Calculated properties

compound & symmetry & system & theory & electronic DOS in a window of about ±0.2 eV centered on the Fermi energy [states/eV per atom] \\
\hline
WHfO4 & I4_1md, no. 109 & (100) surface, 10.2 Å film & DFT (r2SCAN) & 0.273 \\